Within GGA-PBE, EuAuGe (space group Imm2) is found to have a magnetic moment of 2.35 μB per atom.